Compound, Case, Functional, Remark, IR intensity per cell from the dynamic dipole normal to the surface [km/mol]
alpha-cristobalite SiO2 (101) surface carrying 4.9 × 10¹⁴ single silanols/cm², "band of the rock of CH3 bonded to N (the 3rd highest in wavenumber of 3 such; 3 modes per cell) at the reacting site after the step O-Mo(NMe2)3* → O-MoH(NMe2)2* + MeN=CH2 (earlier: Mo(NMe2)4 binds at O-H and loses NMe2 as HNMe2), 1.6 nm² supercell", DFT-PBEsol, not checked against measurements; the product may have lower forms, 19